CH3CH(CH3)OH* → CH3CH(CH3)O* + H* on EtCp-precovered Mo(110) (2.3 EtCp/nm²) (periodic surface cell of 1.75 square nanometres) was studied in RPBE//rev-vdW-DF2 (remark: any barrier to entering the layer is left out), where its transition-state energy relative to the gas-phase reactant equals 1.03 eV. Within r2SCAN+rVV10//rev-vdW-DF2, the reaction Ru(cymene)(chd)* → Ru(cyclo[C(CH(CH3)2)CHCHC(CH2)CHCH])(chd)* + H* on Ru(0001) precovered with 5.0 O per nm² (1.59 nm² cell, chd: 1,3-cyclohexadiene, cymene: p-cymene) (remark: the same calculation in rev-vdW-DF2 missed its lab check on clean surfaces' barriers; any barrier to entering the layer is left out) is found to have a transition-state energy relative to the gas-phase reactant of -1.50 eV.